We ran r2SCAN+rVV10 on triclinic BrClIY (P-1) (uniaxially strained by +0.5% along [010]) and found that its computed energy gap is 2.95 eV. When monoclinic C$_2$H$_7$NS (Cc) is calculated with HSE06+D3, the computed smallest valence-to-conduction band gap at the same k-point is 4.931 eV and the m$_h$* (harmonic average over directions) is 1.365 m_e. We ran Tersoff (force field) on 4H-Ge (remark: without LO-TO splitting) and found that its highest Γ-point phonon frequency is 330 1/cm. Experiment gives Ge (diamond, Fd-3m) a highest zone-centre phonon of 300.7 cm⁻¹ (single crystal, 298 K, Raman scattering). We ran RPA@r2SCAN on tetragonal MnNiS$_2$ (P-4m2) (remark: doubtful: a missing or small moment may come from starting with too little spin, or none) and found that its heat of formation is -0.51 eV per atom. When cubic Cl$_4$Si (I-43m) (pressure: 1.5 GPa) is calculated with DD-r2SCANH (remark: doubtful: the result may owe much to the strain of another method's geometry), the median optical transition energy E$_{med}$ is 14.51 eV. When hexagonal O$_2$Ti (P6$_3$/mmc) is calculated with PBEsol, the heat of formation is -2.99 eV per atom. Experiment gives O2Ti (phase not stated) a formation enthalpy of -944.7 kJ/mol (298 K). When tetragonal BaPdSr$_3$ (I4mm) is calculated with PBEsol, the mean atomic volume is 44.8 Å³/atom. When HfZrTiS3Se3 (Cm) is calculated with r2SCAN+D3(BJ), the heat of formation is -1.62 eV per atom.